Cs2SrZn2Se4 in C2/m, (010) surface, 6.3 Å film by HSE06 -> calculated bandgap energy 1.43 eV